DFT results

Compound, System, Method, Remark, Result
"methylated amorphous SiO2 (a model of SiOCH), with 2.8 Si-CH3 and 1.4 OH per nm²", "reaction O-H* + SiH3(NiPr2) → O-SiH2(NiPr2)* + H2 (SiH3(NiPr2) = (diisopropylamino)silane), 1.45 nm² cell, gas at 10 Pa", transition-state theory on optB88-vdW//r²SCAN+rVV10, r2SCAN+rVV10 missed its lab check on sticking probabilities; one patch of a glass that a learned potential made; the slab may have a lower form; with estimated vibrations, "base-10 logarithm of the per-site net rate in s⁻¹ at 150 °C, assuming no competing reactions -11.3; base-10 logarithm of the per-site net rate in s⁻¹ at 250 °C, assuming no competing reactions -9.7; base-10 logarithm of the per-site net rate in s⁻¹ at 350 °C, assuming no competing reactions -8.6; base-10 logarithm of the per-site net rate in s⁻¹ at 450 °C, assuming no competing reactions -7.7"
amorphous HfO2 with 6.7 OH/nm², "reaction triazole → C2H2N3* + H* (by N-H scission; triazole = 1,2,4-triazole), in-plane cell area 1.19 nm², pressure of the gas 10 Pa", transition-state theory on ωB97M-V//r²SCAN+rVV10, "r2SCAN+rVV10 missed its lab check on sticking probabilities; one patch of a glass that a learned potential made; the product can fall back, so it assumes a further step that takes 1 s; with estimated vibrations", "base-10 logarithm of the per-site net rate in s⁻¹ at 150 °C, assuming no competing reactions -3.8; base-10 logarithm of the per-site net rate in s⁻¹ at 250 °C, assuming no competing reactions -3.2; base-10 logarithm of the per-site net rate in s⁻¹ at 350 °C, assuming no competing reactions -3.7; base-10 logarithm of the per-site net rate in s⁻¹ at 450 °C, assuming no competing reactions -5.0"
bare TiN(100) slab, "reaction Ru(chd)(CO)3 → Ru(chd)(CO)2* + CO* (Ru(chd)(CO)3 = tricarbonyl(1,3-cyclohexadiene)ruthenium) at a full inhibitor layer of bis(dimethylamino)dimethylsilane (bound by SiMe2(NMe2)2 → SiC4H12N* + C2H6N*; 1.1 per nm²), less one molecule per cell,, in-plane cell area 1.78 nm², pressure of the gas 10 Pa", transition-state theory on rev-vdW-DF2//r²SCAN+rVV10, "not checked against measurements; no saddle was found; the product can fall back, so it assumes a further step that takes 1 s; the products lie above the transition state; with estimated vibrations", "base-10 logarithm of the per-site net rate in s⁻¹ at 150 °C, assuming no competing reactions -13.5; base-10 logarithm of the per-site net rate in s⁻¹ at 250 °C, assuming no competing reactions -13.8; base-10 logarithm of the per-site net rate in s⁻¹ at 350 °C, assuming no competing reactions -14.1"
amorphous Si3N4 surface with 4.3 NH2 nm⁻² and 4.3 NH nm⁻², "reaction N-H* + Hf(NMe2)4 → N-Hf(NMe2)3* + HNMe2 (Hf(NMe2)4 = tetrakis(dimethylamido)hafnium) at a full inhibitor layer of acetic acid (bound by AcOH + NH2* → C2H3O2* + NH3; 4.3 per nm²), in-plane cell area 1.16 nm², pressure of the gas 10 Pa", transition-state theory on rev-vdW-DF2//r²SCAN+rVV10, not checked against measurements; its edge-sharing tetrahedra may be unusually reactive; one patch of a glass that a learned potential made; the slab has a lower form; with estimated vibrations, "base-10 logarithm of the per-site net rate in s⁻¹ at 150 °C, assuming no competing reactions -16.4; base-10 logarithm of the per-site net rate in s⁻¹ at 250 °C, assuming no competing reactions -14.4; base-10 logarithm of the per-site net rate in s⁻¹ at 350 °C, assuming no competing reactions -13.1"
bare Ru(0001), "reaction Ru(EtCp)(dmpd) → C14H19Ru* + H* (by C-H scission; Ru(EtCp)(dmpd) = (2,4-dimethylpentadienyl)(ethylcyclopentadienyl)ruthenium) at a full inhibitor layer of aniline (bound by aniline → C6H6N* + ½ H2; 1.9 per nm²), less one molecule per cell,, 1.57 nm² cell, gas at 10 Pa", transition-state theory on rev-vdW-DF2//r²SCAN+rVV10, not checked against measurements; with estimated vibrations, "base-10 logarithm of the per-site net rate in s⁻¹ at 150 °C, assuming no competing reactions 4.2; base-10 logarithm of the per-site net rate in s⁻¹ at 250 °C, assuming no competing reactions 4.1; base-10 logarithm of the per-site net rate in s⁻¹ at 350 °C, assuming no competing reactions 4.1"
amorphous Al2O3 with 7.2 OH/nm², "reaction O-H* + MoCl5 → O-MoCl4* + HCl at a full inhibitor layer of acetylacetone (enol) (bound by Hacac + OH* → C5H7O2* + H2O; 3.6 per nm²), less one molecule per cell,, in-plane cell area 1.11 nm², pressure of the gas 10 Pa", transition-state theory on rev-vdW-DF2//r²SCAN+rVV10, "not checked against measurements; a product has no bond to the surface, and might desorb; a surface atom is drawn up, over an unknown barrier; from a constrained structure, not a true saddle; one patch of a glass that a learned potential made; the slab has a lower form; the top may be a constrained point on the way into the layer; with estimated vibrations", "base-10 logarithm of the per-site net rate in s⁻¹ at 250 °C, assuming no competing reactions -2.1; base-10 logarithm of the per-site net rate in s⁻¹ at 400 °C, assuming no competing reactions -2.2; base-10 logarithm of the per-site net rate in s⁻¹ at 550 °C, assuming no competing reactions -2.2"
clean W(110) surface, "reaction [C2H3O2]* + MoCl5 → Cl* + [C2H3O2]MoCl4* at a full inhibitor layer of acetic acid (bound by AcOH → C2H3O2* + ½ H2; 7.4 per nm²), less one molecule per cell,, in-plane cell area 1.48 nm², pressure of the gas 10 Pa", transition-state theory on r²SCAN+rVV10, "not checked against measurements; an upper limit; each molecule is taken to wait as the bound ion; from a constrained structure, not a true saddle; the adsorbed precursor is ionized, so this holds only at about one per cell; the final products' energy is unknown; the true top may be higher; with estimated vibrations", "base-10 logarithm of the per-site net rate in s⁻¹ at 250 °C, assuming no competing reactions -16.5; base-10 logarithm of the per-site net rate in s⁻¹ at 400 °C, assuming no competing reactions -10.3; base-10 logarithm of the per-site net rate in s⁻¹ at 550 °C, assuming no competing reactions -7.4"
bare Cu(111), "reaction Ru(dmbd)(CO)3 → Ru(CO)3* + dmbd* (Ru(dmbd)(CO)3 = tricarbonyl(2,3-dimethylbutadiene)ruthenium) at a full inhibitor layer of 3-hexyne (bound by hexyne → C6H9* + ½ H2; 2.7 per nm²), less one molecule per cell,, 1.48 nm² cell, gas at 10 Pa", transition-state theory on r²SCAN+rVV10, "not checked against measurements; a by-product's leaving isn't counted; an unconfirmed saddle; the inhibitors move aside, over an unknown barrier; the product can fall back, so it assumes a further step that takes 1 s; with estimated vibrations", "base-10 logarithm of the per-site net rate in s⁻¹ at 150 °C, assuming no competing reactions -8.1; base-10 logarithm of the per-site net rate in s⁻¹ at 250 °C, assuming no competing reactions -7.3; base-10 logarithm of the per-site net rate in s⁻¹ at 350 °C, assuming no competing reactions -7.6"